Calculated properties

- β-Si3N4(0001) (6.0 NH2/nm², 6.0 NH/nm²), N atom (in C7H14HfN3; bonded to 2 C and Hf; accepting an H bond from N) of the adsorbed product of the step N-Hf(C5H5)(NMe2)2* + N2H4 → N-Hf(C5H5)(NMe2)(NHNH2)* + HNMe2 (earlier: HfCp(NMe2)3 binds at N-H and loses NMe2 as HNMe2), at a coverage of 0.67/nm²: PBEsol ΔSCF on r²SCAN+rVV10 geometries (remark: its lab check passed, but had no case like this; the product may have lower forms) nitrogen 1s ionisation energy referred to the adsorbate-free surface's vacuum level after calibration against a single measured line 401.83 eV, N 1s BE shift from the substrate signal 1.28 eV
- low-cristobalite SiO2 (101) facet terminated by single silanols at 4.9/nm², N atom (in a molecule with no bond to the surface; bonded to 2 C and Si; accepting an H bond from O) of intact adsorbed SiH(NMe2)3, at a coverage of 0.61/nm²: r²SCAN ΔSCF on r²SCAN+rVV10 geometries (remark: its lab check passed, but had no case like this) nitrogen 1s ionisation energy referred to the adsorbate-free surface's vacuum level after calibration against a single measured line 404.11 eV